* Si(001) surface (C2/m, monoclinic), 4.7 Å film with H-terminated surfaces: PBEsol conduction band minimum below the vacuum level 3.27 eV